First-principles data

We ran DFT-HSE06 on Mg2ZnCdTe4 (space group Pm) (remark: doubtful: it includes the strain energy of another functional's geometry) and found that its energy of mixing from MgCdTe2 and MgZnTe2 in the Pmn21 structure is 3.221 meV/atom.